crystal, symmetry, functional, remark, energy of mixing from HgGeTe and HgSiTe in the P3m1 structure [meV/atom]
Ge1 Hg2 Si1 Te2, #6, HSE, doubtful: it includes the strain energy of another functional's geometry, 3.461